First-principles data

compound & case & functional & remark & result \\
\hline
SiO$_2$(101) (α-cristobalite, 4.9 single silanols/nm²) & band of the Hf-O stretch of OH bonded to Hf (one mode per cell) at the reacting site before the step Hf-O-H* + Zr(NMe2)4 → Hf-O-Zr(NMe2)3* + HNMe2 (earlier: HfCl4 binds at O-H and loses Cl as HCl, then H2O replaces the grafted group's Cl with OH, releasing HCl (three times)), computational cell 1.6 nm² in area & rev-vdW-DF2 & such values missed their lab check in r2SCAN+rVV10; less sure, as it couples to atoms that were held & harmonic wavenumber 685 cm-1 \\
NH$_2$/NH-terminated β-Si$_3$N$_4$(0001) (6.0 NH$_2$ nm⁻², 6.0 NH nm⁻²) & band of the antisymmetric N-H stretch of weakly hydrogen-bonded NH2 bonded to Hf and Si (the lower in wavenumber of 2 such; one mode per cell) at the reacting site after the step N-H* + N-Hf(NH2)3* → (N)2Hf(NH2)2* + NH3 (earlier: HfCl4 binds at N-H and loses Cl as HCl, then NH3 replaces the grafted group's Cl with NH2, releasing HCl (three times)), computational cell 1.5 nm² in area & r²SCAN+rVV10 & such values missed their lab check in r2SCAN+rVV10; the product may have lower forms & harmonic wavenumber 3498 cm-1; harmonic wavenumber with D in place of H 2574 cm-1 \\
hydroxylated ($\bar{1}$11) surface of monoclinic HfO$_2$ with 2.3 terminal OH/nm² and 2.3 bridging OH/nm² & band of the bend of OH bonded to Hf and In (the higher in wavenumber of 2 such; one mode per cell) at the reacting site after the step O-H* + InMe3 → O-InMe2* + CH4, computational cell 1.3 nm² in area & PBEsol & such values missed their lab check in r2SCAN+rVV10; another conformer than in r2SCAN+rVV10; noisy force constants; the product may have lower forms & harmonic wavenumber 916 cm-1 \\
bare ruthenium (0001) substrate & band of the scissor of CH2 bonded to C and Ru (mixed with the antisymmetric deformation of CH3 bonded to Pt; C-C stretch of CH2 bonded to C and Ru; one mode per cell) at the reacting site after the step Pt(MeCp)Me3 → C9H15Pt* + H* (Pt(MeCp)Me3 dissociates at a C-H bond of the ring's methyl), computational cell 1.0 nm² in area & rev-vdW-DF2 & such values missed their lab check in r2SCAN+rVV10; the product may have lower forms & harmonic wavenumber 1413 cm-1 \\